DFT results

## Ir(111), with a quarter layer of O in fcc hollows (2×2), gain peak (mostly the C-C stretch of CH bonded to two C and Pt; the lower in wavenumber of 2 such) in the infrared difference spectrum (after less before, reacting groups only, field normal to the surface, 20 cm-1 line width) of the step Pt(MeCp)Me3 → C9H15Pt* + H* (Pt(MeCp)Me3 dissociates at a C-H bond of the ring's methyl), 1.0 nm² supercell
r2SCAN+rVV10 results
remark: not checked against measurements; the product may have lower forms
infrared intensity gained (per cell, as that of one line of the same height): 10 km/mol

## uncovered (110) face of molybdenum, gain peak (mostly the umbrella of CH3 bonded to three Mo) in the infrared difference spectrum (after less before, reacting groups only, field normal to the surface, 20 cm-1 line width) of the step InMe3 → InMe2* + Me*, 1.1 nm² supercell
r2SCAN+rVV10 results
remark: not checked against measurements; the product may have lower forms
infrared intensity gained (per cell, as that of one line of the same height): 9.6 km/mol

## Ru(0001), with a quarter layer of O in hcp hollows (2×2), gain peak (mostly the antisymmetric deformation of CH3 bonded to In) in the infrared difference spectrum (after less before, reacting groups only, field normal to the surface, 20 cm-1 line width) of the step InMe3 → InMe2* + Me*, 1.0 nm² cell
r2SCAN+rVV10 results
remark: not checked against measurements; the product may have lower forms
infrared intensity gained (per cell, as that of one line of the same height): 1.1 km/mol

## clean Si(001)-2×1, gain peak (mostly the Si-H stretch of SiH bonded to three Si) in the infrared difference spectrum (after less before, reacting groups only, field normal to the surface, 20 cm-1 line width) of the step H2O(g) → OH* + H* (at the two atoms of one dimer (bare Si and bare Si)), 2.4 nm² cell
r2SCAN+rVV10 results
remark: not checked against measurements; the product may have lower forms
infrared intensity gained (per cell, as that of one line of the same height): 16 km/mol

## amorphous InGaZnO4 surface with 6.9 OH groups per nm², gain peak (mostly the antisymmetric C-H stretch of CH3 bonded to C) in the infrared difference spectrum (after less before, reacting groups only, field normal to the surface, 20 cm-1 line width) of the step O-AlMe(OiPr)* + H2O → O-Al(OH)(OiPr)* + CH4 (earlier: AlMe2(OiPr) monomer binds at O-H and loses Me as CH4), 1.2 nm² supercell
r2SCAN+rVV10 results
remark: not checked against measurements; one small patch, and a learned potential made the glass; the product may have lower forms
infrared intensity gained (per cell, as that of one line of the same height): 1.8 km/mol

## hydroxylated monoclinic ZrO2(001), with 7.5 bridging OH per nm², gain peak (mostly the O-H stretch of hydrogen-bonded OH bonded to two Zr; the higher in wavenumber of 2 such) in the infrared difference spectrum (after less before, reacting groups only, field normal to the surface, 20 cm-1 line width) of the step O-H* + MoO2Cl2 → O-MoO2Cl* + HCl, 1.1 nm² cell
r2SCAN+rVV10 results
remark: not checked against measurements; the product may have lower forms
infrared intensity gained (per cell, as that of one line of the same height): 2.2 km/mol

## H-passivated Ge(100)-2×1 surface made up of H–Ge–Ge–H dimers, gain peak (mostly the N-C stretch of CH3 bonded to N; the higher in wavenumber of 2 such) in the infrared difference spectrum (after less before, reacting groups only, field normal to the surface, 20 cm-1 line width) of the step Ge-H* + Hf(NEtMe)4 → Ge-Hf(NEtMe)3* + HNEtMe, 1.3 nm² supercell
r2SCAN+rVV10 results
remark: not checked against measurements; the product may have lower forms
infrared intensity gained (per cell, as that of one line of the same height): 12 km/mol

## amorphous SiO2 surface with 4.1 OH groups per nm², gain peak (mostly the antisymmetric deformation of CH3 bonded to Si) in the infrared difference spectrum (after less before, reacting groups only, field normal to the surface, 20 cm-1 line width) of the step O-H* + SiMe3(OEt) → O-SiMe2(OEt)* + CH4, 1.5 nm² supercell
r2SCAN+rVV10 results
remark: not checked against measurements; one small patch, and a learned potential made the glass; the product may have lower forms
infrared intensity gained (per cell, as that of one line of the same height): 5.4 km/mol

## AlN(10-10) surface with each top-layer Al capped by one OH and each top-layer N by one H, gain peak (mostly the N-H stretch of weakly hydrogen-bonded NH bonded to three Al; the higher in wavenumber of 2 such) in the infrared difference spectrum (after less before, reacting groups only, field normal to the surface, 20 cm-1 line width) of the step O-H* + MoO2Cl2 → O-MoO2Cl* + HCl, 0.9 nm² supercell
r2SCAN+rVV10 results
remark: not checked against measurements; the product may have lower forms
infrared intensity gained (per cell, as that of one line of the same height): 36 km/mol

## hydroxylated α-Al2O3(0001) (15.3 bridging OH/nm²), gain peak (mostly the O-H stretch of hydrogen-bonded OH bonded to two Al; the higher in wavenumber of 2 such) in the infrared difference spectrum (after less before, reacting groups only, field normal to the surface, 20 cm-1 line width) of the step O-SiMe3* + ZnEt2 → O-ZnEt* + SiMe3Et (earlier: SiMe3(NMe2) binds at O-H and loses NMe2 as HNMe2), 1.4 nm² supercell
r2SCAN+rVV10 results
remark: not checked against measurements; the product may have lower forms
infrared intensity gained (per cell, as that of one line of the same height): 1.1 km/mol

## (-111) facet of monoclinic HfO2 hydroxylated to 2.3 terminal and 2.3 bridging OH sites per nm², gain peak (mostly the umbrella of CH3 bonded to In) in the infrared difference spectrum (after less before, reacting groups only, field normal to the surface, 20 cm-1 line width) of the step O-H* + InMe3 → O-InMe2* + CH4, 1.3 nm² supercell
r2SCAN+rVV10 results
remark: not checked against measurements; noisy force constants; the product may have lower forms
infrared intensity gained (per cell, as that of one line of the same height): 1.2 km/mol

## uncovered (111) face of silver, gain peak (mostly the symmetric C-H stretch of CH3 bonded to Si) in the infrared difference spectrum (after less before, reacting groups only, field normal to the surface, 20 cm-1 line width) of the step SiMe3(NMe2) → SiMe3* + NMe2*, 1.2 nm² supercell
r2SCAN+rVV10 results
remark: not checked against measurements; the product may have lower forms
infrared intensity gained (per cell, as that of one line of the same height): 61 km/mol

## clean Si0.5Ge0.5(001)-2×1, gain peak (mostly the Si-H stretch of SiH bonded to two Ge and Si) in the infrared difference spectrum (after less before, reacting groups only, field normal to the surface, 20 cm-1 line width) of the step GeH4(g) → GeH3* + H* (at the two atoms of one dimer (bare Si and bare Si)), 2.5 nm² supercell
r2SCAN+rVV10 results
remark: not checked against measurements; the product may have lower forms
infrared intensity gained (per cell, as that of one line of the same height): 16 km/mol